Computed values

DFT (LDA) predicts that the (110) surface of SrMgScCd (P4mm) (7.8 Å film) has an average nearest-neighbour interatomic distance of 3.007 angstrom, a slab thickness between the outermost nuclei of 6.074 angstrom and a minimum distance between any two atoms of 2.822 angstrom. DFT (PBEsol) predicts that the (010) surface of β-AuSe (C2/m) (5.6 Å film) has an average nearest-neighbour interatomic distance of 2.461 angstrom, a slab thickness between the outermost nuclei of 4.194 angstrom and a minimum distance between any two atoms of 2.404 angstrom. DFT (PBEsol) gives the (100) surface of AlPS4 (I-4) (5.5 Å film) an average nearest-neighbour interatomic distance of 2.086 angstrom, a slab thickness between the outermost nuclei of 5.774 angstrom and a minimum distance between any two atoms of 2.053 angstrom. DFT (PBEsol) gives Ag$_{2}$CoSn(110) (#216) (6.7 Å thick film) an average nearest-neighbour interatomic distance of 2.687 angstrom, a slab thickness between the outermost nuclei of 4.843 angstrom and a minimum distance between any two atoms of 2.569 angstrom. DFT (PBEsol) gives MoGeC$_{2}$(11$\bar{2}$0) (#156) (8.0 Å thick film) an average nearest-neighbour interatomic distance of 1.937 angstrom, a slab thickness between the outermost nuclei of 6.845 angstrom and a minimum distance between any two atoms of 1.881 angstrom. DFT (PBE) predicts that TaNbO$_{5}$(010) (#11) (3.9 Å thick film) has an average nearest-neighbour interatomic distance of 1.858 angstrom, a slab thickness between the outermost nuclei of 2.233 angstrom and a minimum distance between any two atoms of 1.818 angstrom. DFT (PBEsol) predicts that a (110) slab of Ni (~7 Å thick, outermost Ni replaced by Cu) has an average nearest-neighbour interatomic distance of 2.446 angstrom, a thickness between the outermost atoms of 6.124 angstrom and a nearest-neighbor distance between a substituted site and the rest of the film of 2.446 angstrom. DFT (PBEsol) predicts that the (001) surface of Au3Cd2 (C2/m) (4.7 Å film) has an average nearest-neighbour interatomic distance of 2.738 angstrom, a slab thickness between the outermost nuclei of 2.929 angstrom and a minimum distance between any two atoms of 2.726 angstrom. DFT (PBEsol) predicts that the (10-10) surface of NaBaBi (P-62m) (7.4 Å film) has an average nearest-neighbour interatomic distance of 3.287 angstrom, a slab thickness between the outermost nuclei of 6.039 angstrom and a minimum distance between any two atoms of 3.214 angstrom. DFT (PBE) gives Sc$_{2}$Nb$_{2}$AuAg(010) (#8) (9.1 Å thick film) an average nearest-neighbour interatomic distance of 2.766 angstrom, a slab thickness between the outermost nuclei of 7.635 angstrom and a minimum distance between any two atoms of 2.518 angstrom. DFT (LDA) predicts that RuCoGa$_{2}$(110) (#123) (4.1 Å thick film) has an average nearest-neighbour interatomic distance of 2.436 angstrom, a slab thickness between the outermost nuclei of 2.422 angstrom and a minimum distance between any two atoms of 2.402 angstrom. DFT (PBEsol) predicts that Na$_{4}$SnS$_{4}$(001) (#114) (10.4 Å thick film) has an average nearest-neighbour interatomic distance of 2.570 angstrom, a slab thickness between the outermost nuclei of 9.473 angstrom and a minimum distance between any two atoms of 2.383 angstrom. DFT (r2SCAN) predicts that ScCu$_{2}$N$_{2}$Cl(11$\bar{2}$0) (#187) (7.9 Å thick film) has an average nearest-neighbour interatomic distance of 2.023 angstrom, a slab thickness between the outermost nuclei of 7.678 angstrom and a minimum distance between any two atoms of 1.901 angstrom. DFT (PBE) gives the (10-10) surface of hexagonal FeGe (P6/mmm) (5.7 Å film) an average nearest-neighbour interatomic distance of 2.428 angstrom, a slab thickness between the outermost nuclei of 4.362 angstrom and a minimum distance between any two atoms of 2.397 angstrom. DFT (PBE) gives CoNiGe$_{2}$(010) (#31) (21.3 Å thick film) an average nearest-neighbour interatomic distance of 2.351 angstrom, a slab thickness between the outermost nuclei of 20.53 angstrom and a minimum distance between any two atoms of 2.330 angstrom. DFT (PBE) gives the (11-20) surface of LuAuGe (P63mc) (6.7 Å film) an average nearest-neighbour interatomic distance of 2.762 angstrom, a slab thickness between the outermost nuclei of 5.087 angstrom and a minimum distance between any two atoms of 2.667 angstrom. PBE+D3(BJ) gives an ultrathin sheet of Sn$_{2}$S$_{3}$Se (#31) (2 ML) an average nearest-neighbour interatomic distance of 2.607 angstrom, a thickness between the outermost atoms of 9.027 angstrom and a mean layer spacing of 5.910 angstrom. DFT (LDA) gives 9R-ZnS(11$\bar{2}$0) (#160) (3.7 Å thick film) an average nearest-neighbour interatomic distance of 2.216 angstrom, a slab thickness between the outermost nuclei of 2.226 angstrom and a minimum distance between any two atoms of 2.215 angstrom. DFT (PBE) predicts that rutile ZnF$_{2}$(001) (#136) (7.9 Å thick film) has an average nearest-neighbour interatomic distance of 1.971 angstrom, a slab thickness between the outermost nuclei of 6.443 angstrom and a minimum distance between any two atoms of 1.895 angstrom. DFT (PBE) predicts that LaRuSi$_{3}$(100) (#107) (6.4 Å thick film) has an average nearest-neighbour interatomic distance of 2.538 angstrom, a slab thickness between the outermost nuclei of 4.240 angstrom and a minimum distance between any two atoms of 2.335 angstrom. DFT (r2SCAN) predicts that an ultrathin sheet of ZrTiSn$_{2}$S$_{4}$Se$_{4}$ has an average nearest-neighbour interatomic distance of 2.542 angstrom, a thickness between the outermost atoms of 3.031 angstrom, a unit-cell parameter a of 7.346 angstrom, a lattice constant b of 13.03 angstrom, an average distance from Ti to its 6 nearest neighbors of 2.540 angstrom and an average distance from Zr to its 6 nearest neighbors of 2.643 angstrom. DFT (PBE) predicts that the (10-11) surface of Al2S3 (R-3c) (7.5 Å film) has an average nearest-neighbour interatomic distance of 2.352 angstrom, a slab thickness between the outermost nuclei of 5.505 angstrom and a minimum distance between any two atoms of 2.321 angstrom. DFT (PBEsol) gives the (010) surface of PtInSn (Pmmn) (9.1 Å film) an average nearest-neighbour interatomic distance of 2.715 angstrom, a slab thickness between the outermost nuclei of 7.226 angstrom and a minimum distance between any two atoms of 2.634 angstrom. DFT (r2SCAN) gives In$_{3}$Ga$_{2}$P$_{2}$As$_{3}$(11$\bar{2}$0) (#160) (4.1 Å thick film) an average nearest-neighbour interatomic distance of 2.424 angstrom, a slab thickness between the outermost nuclei of 2.829 angstrom and a minimum distance between any two atoms of 2.285 angstrom. DFT (PBEsol) predicts that SrVN$_{2}$(010) (#14) (3.7 Å thick film) has an average nearest-neighbour interatomic distance of 2.037 angstrom, a slab thickness between the outermost nuclei of 2.165 angstrom and a minimum distance between any two atoms of 1.882 angstrom. DFT (PBEsol) predicts that a (001) slab of SnGeO$_{4}$ (thickness ≈ 8 Å, indexed as {101} in the underlying tetragonal cell, S substituted for the outermost O) has an average nearest-neighbour interatomic distance of 1.995 angstrom, a thickness between the outermost atoms of 7.983 angstrom and a nearest-neighbor distance between a substituted site and the rest of the film of 2.237 angstrom. DFT (PBEsol) gives LaRhSi$_{3}$(100) (#107) (12.7 Å thick film) an average nearest-neighbour interatomic distance of 2.505 angstrom, a slab thickness between the outermost nuclei of 10.61 angstrom and a minimum distance between any two atoms of 2.292 angstrom. DFT (PBE) gives AgPb(110) (#221) (7.8 Å thick film) an average nearest-neighbour interatomic distance of 3.122 angstrom, a slab thickness between the outermost nuclei of 5.310 angstrom and a minimum distance between any two atoms of 3.069 angstrom. DFT (PBEsol) predicts that the (10-10) surface of hcp Al (P63/mmc) (14.8 Å film) has an average nearest-neighbour interatomic distance of 2.829 angstrom, a slab thickness between the outermost nuclei of 13.09 angstrom and a minimum distance between any two atoms of 2.811 angstrom. DFT (r2SCAN) gives W$_{5}$Mo(010) (#65) (6.7 Å thick film) an average nearest-neighbour interatomic distance of 2.687 angstrom, a slab thickness between the outermost nuclei of 4.348 angstrom and a minimum distance between any two atoms of 2.682 angstrom. DFT (PBEsol) predicts that the (001) surface of GeSb (Fm-3m) (5.7 Å film) has an average nearest-neighbour interatomic distance of 2.710 angstrom, a slab thickness between the outermost nuclei of 3.383 angstrom and a minimum distance between any two atoms of 2.710 angstrom. rev-vdW-DF2 gives a sheet of C (R-3m) (2 layers) an average nearest-neighbour interatomic distance of 1.423 angstrom, a thickness between the outermost atoms of 3.500 angstrom and a mean layer spacing of 3.500 angstrom.